First-principles data

compound, symmetry, system, theory, work function [eV]
CaTbPd₂P₂, P6₃/mmc, (0001) face, r²SCAN, 1.56
YFeNiSi₂, I4̄m2, (116) face, r²SCAN, 3.97
ScZr₂N₃, P6₃mc, (101̄0) face, r²SCAN, 2.97
LiCr₄N₅, I4/m, (001) face, r²SCAN, 4.17